Simulation summary

crystal	system	functional	remark	result
Ru(cyclo[CH2CHCHCHCHCH])(PhEt) adsorbed on Ru(10-11)	PhEt: ethylbenzene	rev-vdW-DF2	an adsorbate's ring lies on the surface, and has nearly left its metal	Bader net charge Q_ads -0.64 e; adsorption-induced work function change at a coverage of one adsorbate per 1.59 nm² -1.14 eV; highest unscaled harmonic adsorbate frequency ω_max 3058 cm-1
atomic C adsorbed on Al/Cu-terminated η2-CuAl(001) (axes b < c < a)	-	rev-vdW-DF2	-	Bader net charge Q_ads -2.18 e; adsorption-induced work function change at a coverage of one adsorbate per 1.23 nm² 0.16 eV; highest unscaled harmonic adsorbate frequency ω_max 519 cm-1
CH adsorbed on Si-terminated Mo3Si(110) precovered with 11.8 N per nm²	1.35 nm² cell	rev-vdW-DF2	the surface itself rearranges; the layer rearranges into a higher form than its reference, and a lower one may exist; the layer has a lower arrangement that the search missed; may include a further rebuilding of the surface	Bader net charge Q_ads -1.75 e; change in work function due to adsorption 0.10 eV; highest unscaled harmonic adsorbate frequency ω_max 3015 cm-1
Al(CH3)2Cl adsorbed on Al-terminated RuAl(100) precovered with 1.9 chd per nm²	1.61 nm² cell, chd: 1,3-cyclohexadiene	rev-vdW-DF2	-	Bader net charge Q_ads -0.36 e; change in work function due to adsorption 0.13 eV; highest unscaled harmonic adsorbate frequency ω_max 3009 cm-1
H2 adsorbed on Mo(321) already carrying 9.0 CO adsorbates per square nanometre	1.11 nm² cell	rev-vdW-DF2	the layer has a lower arrangement that the search missed; the search may have missed a lower arrangement of the layer	Bader net charge Q_ads 0.00 e; change in work function due to adsorption -0.07 eV; highest unscaled harmonic adsorbate frequency ω_max 3400 cm-1
SiH2I on δ-Ni2Si(100) in the b < a < c setting, Ni-terminated, precovered with CO (5.7 nm⁻²)	1.05 nm² cell	rev-vdW-DF2	the layer rearranges into a higher form than its reference, and a lower one may exist	Bader net charge Q_ads 0.19 e; change in work function due to adsorption -0.19 eV; highest unscaled harmonic adsorbate frequency ω_max 2156 cm-1
IrCl3 adsorbed on Si-terminated IrSi(011) (axes b < a < c) precovered with 8.3 I per nm²	1.57 nm² cell	rev-vdW-DF2	the layer rearranges into a higher form than its reference, and a lower one may exist; it may split as it lands	Bader net charge Q_ads -1.65 e; change in work function due to adsorption 0.29 eV; highest unscaled harmonic adsorbate frequency ω_max 317 cm-1
RuH(PF3) adsorbed on Ru/Si-terminated CsCl-type RuSi(110) precovered with 12.3 Si per nm²	0.97 nm² cell	rev-vdW-DF2	the surface itself rearranges	Bader net charge Q_ads -0.71 e; change in work function due to adsorption 0.37 eV; highest unscaled harmonic adsorbate frequency ω_max 1844 cm-1
cyclo[CH(Si)CHCHCHCH] adsorbate on Ni/Si-terminated NiSi(010), Miller indices for b < a < c	-	rev-vdW-DF2	-	Bader net charge Q_ads -1.09 e; adsorption-induced work function change at a coverage of one adsorbate per 1.16 nm² -0.67 eV
SiMe3(NMe2) adsorbed on α-quartz SiO2(10-10) with 7.6 vicinal silanols per nm²	coverage 0.76 per nm², intact	r2SCAN+rVV10	at best metastable, as a reacted form is lower in r2SCAN+rVV10	sum of the net atomic Bader charges over the adsorbate 0.15 e; VL shift upon adsorption -0.86 eV
SiMe3Cl adsorbed on Si(111), with one OH on each top Si atom	coverage 0.87 per nm², intact	r2SCAN+rVV10	an idealized termination	sum of the net atomic Bader charges over the adsorbate 0.02 e; VL shift upon adsorption -0.26 eV
SiClI2 adspecies on the Si termination of Mo5Si3(110)	-	rev-vdW-DF2	-	Bader net charge Q_ads -0.50 e; adsorption-induced work function change at a coverage of one adsorbate per 1.01 nm² -0.25 eV; highest unscaled harmonic adsorbate frequency ω_max 379 cm-1
NH on the Al/Co-terminated (110) surface of CoAl at an initial Al(CH3) coverage of 6.6 nm⁻²	0.91 nm² cell	rev-vdW-DF2	an adsorbed state may be short-lived	Bader net charge Q_ads -1.10 e; change in work function due to adsorption -0.17 eV; highest unscaled harmonic adsorbate frequency ω_max 3417 cm-1
RhCl(CO)2 on the Al/Rh-terminated (110) surface of RhAl at an initial CH3CH(CH2)CH3 coverage of 3.0 nm⁻²	1.01 nm² cell	rev-vdW-DF2	-	Bader net charge Q_ads -1.40 e; change in work function due to adsorption 0.22 eV; highest unscaled harmonic adsorbate frequency ω_max 1767 cm-1